Simulation summary

crystal; space group; system; theory; relative change in volume ΔV/V_0 [%]
Hf3TiS8; I-42m; at 3 GPa; DFT-PBEsol; -2.764
La2GaAlO6; P4/mmm; 2.5 GPa; DFT-PBEsol; -1.200
PbSiCSn; P3m1; 3 GPa; rev-vdW-DF2; -4.791
LiZn; R-3m; 6 GPa; DFT-PBEsol; -10.15
GeBiSbS4; I-4m2; 2 GPa; DFT-PBEsol; -2.890
alpha-Ge3N4; -; 16 GPa; DFT-PBEsol; -7.911
Ba3ZrSn2O9; P4/mmm; at 8 GPa; DFT-PBEsol; -4.535
Na2Bi2SO3; Imm2; 2 GPa; DFT-PBE; -4.898
ScInGa2O6; R3; 12 GPa; DFT-PBEsol; -5.820
BeAl; P-6m2; 2 GPa; DFT (LDA); -1.924
RuCo2NiSi8; R3m; 7.5 GPa; DFT-r2SCAN; -3.576
NbMoS3Se; P3m1; at 3 GPa; PBE+D3(BJ); -4.720